First-principles data

Rb₆Fe₆SnSi₁₇O₄₈ (space group P1), neutral vacant oxygen site; r²SCAN+U; change in net magnetic moment per vacancy 0.00 μB
AgTaSiO₅ (space group C2/c), neutral vacant oxygen site; DFT-HSE06; change in net magnetic moment per vacancy 0.00 μB
Na₃Mg₂NbO₆ (space group Fddd), neutral vacant niobium site; DFT-r2SCAN; change in net magnetic moment per vacancy 1 μB
CaRh₃As₂ (space group C2/m), neutral vacant calcium site; DFT-r2SCAN; change in net magnetic moment per vacancy 0.00 μB
Y₅Zr₃N₈ (space group R-3m), neutral vacant nitrogen site; DFT-r2SCAN; change in net magnetic moment per vacancy 0.00 μB
NaGeB3O7 (space group Pna21), neutral Ge vacancy; DFT-r2SCAN; change in net magnetic moment per vacancy 0.00 μB
zinc germanium diphosphide (space group Pna2₁), neutral vacant zinc site; DFT-r2SCAN; change in net magnetic moment per vacancy 0.50 μB
Sr₁₀Sb₂Te₇ (space group Cmcm), neutral vacant tellurium site; r²SCAN+rVV10; change in net magnetic moment per vacancy 0.00 μB
RbAgZrTeSe₂ (space group Cmcm), neutral vacant silver site; r²SCAN+rVV10; change in net magnetic moment per vacancy 0.00 μB
La₂WReN₆ (space group R-3), neutral vacant nitrogen site; DFT-r2SCAN; change in net magnetic moment per vacancy 0.00 μB
layered perovskite BaLa₂In₂O₇, neutral vacant oxygen site; DFT-HSE06; change in net magnetic moment per vacancy 0.00 μB
NdRuO₃ perovskite, neutral vacant oxygen site; DFT-r2SCAN (remark: 4f moments left out); change in net magnetic moment per vacancy 0.00 μB
Ba10CuB5N12 (space group C2/m), neutral Ba vacancy; DFT-r2SCAN (remark: unsure); change in net magnetic moment per vacancy 0.00 μB
cobalt(II) aluminate (space group P4₁22), neutral vacant oxygen site; r²SCAN+U+rVV10; change in net magnetic moment per vacancy 0.00 μB
CaPbCu6Al8O24 (space group Pm-3), neutral O vacancy; DFT-r2SCAN; change in net magnetic moment per vacancy 0.00 μB
Hf₃GeN₂ (space group P6₃/mmc), neutral vacant nitrogen site; DFT-r2SCAN; change in net magnetic moment per vacancy 0.00 μB